Calculated properties

Q: What does r2SCAN meta-GGA give for TiWC (space group Cm)?
A: The D_calc is 10.78 g/cm3, the mean NN distance is 2.096 Å, the cell parameter a is 5.240 Å, the b is 9.057 Å, the unit-cell edge length c is 4.747 Å and the lattice angle β of the conventional cell is 90.38 deg.

Task: estimate the r2SCAN meta-GGA result for Cs2LiTlCl6 (cesium lithium thallium chloride) (space group No. 225) (+1.5% biaxial strain in the (001) plane).
Answer: D_calc 3.962 g/cm3, mean NN distance 2.805 Å, smallest first-neighbour distance of lithium 2.536 Å, longest Li bond length in the first coordination shell 2.688 Å and lattice strain perpendicular to the (001) planes -1.355 %

Q: What does r2SCAN meta-GGA give for CdGeN2 (space group No. 166)?
A: The D_calc is 5.431 g/cm3, the mean NN distance is 1.866 Å, the cell parameter a is 3.649 Å, the unit-cell edge length c is 16.95 Å and the Ge-site bond length averaged over the 2 nearest neighbours is 1.690 Å.

Task: estimate the r2SCAN meta-GGA result for W2Pt (space group I4/mcm).
Answer: D_calc 19.10 g/cm3, mean NN distance 2.485 Å, cell parameter a 6.211 Å, unit-cell edge length c 5.072 Å and Pt-site bond length averaged over the 10 nearest neighbours 2.678 Å

Task: estimate the HSE06 hybrid DFT result for Ba2CN2O (space group No. 166).
Answer: D_calc 4.503 g/cm3, mean NN distance 2.004 Å, cell parameter a 4.101 Å, unit-cell edge length c 25.12 Å and Ba-site bond length averaged over the 6 nearest neighbours 2.793 Å

As measured, unstrained V3Ga (A15 (Cr3Si type), Pm-3n) has a density of 6.6 g/cm³.
Task: estimate the DFT (PBEsol) result for A15 V3Ga (-3% biaxial strain in the (001) plane).
Answer: D_calc 7.175 g/cm3, mean NN distance 2.329 Å, smallest first-neighbour distance of vanadium 2.132 Å, longest V bond length in the first coordination shell 3.004 Å and lattice strain perpendicular to the (001) planes 3.981 %

Task: estimate the DFT (PBEsol) result for ScInCaSe3 (scandium indium calcium selenide) (space group No. 63).
Answer: D_calc 4.636 g/cm3, mean NN distance 2.745 Å, cell parameter a 3.886 Å, b 14.25 Å, unit-cell edge length c 11.30 Å and Ca-site bond length averaged over the 4 nearest neighbours 2.821 Å

Task: estimate the r2SCAN meta-GGA result for Si3Ge5 (space group No. 25).
Answer: D_calc 4.280 g/cm3, mean NN distance 2.395 Å, cell parameter a 3.944 Å, b 7.891 Å, unit-cell edge length c 5.577 Å and Si-site bond length averaged over the 4 nearest neighbours 2.395 Å